Calculated properties

* VMnRu in I4mm: r2SCAN spectral reflectance R(λ) at 450 nm 62 %, spectral reflectance R(λ) at 550 nm 58 %, spectral reflectance R(λ) at 633 nm 62 %, spectral reflectance R(λ) at 650 nm 62 %
* Y4Pd3Al in Pmm2: r2SCAN spectral reflectance R(λ) at 450 nm 43 %, spectral reflectance R(λ) at 550 nm 56 %, spectral reflectance R(λ) at 633 nm 55 %, spectral reflectance R(λ) at 650 nm 55 %